Computed values

Formula  Space group  Method  V/N [Å³/atom]
GaTaO<sub>4</sub>  #109  DFT-r2SCAN  10.9
Ag<sub>2</sub>MnTeO<sub>6</sub>  #163  r2SCAN+U  12.7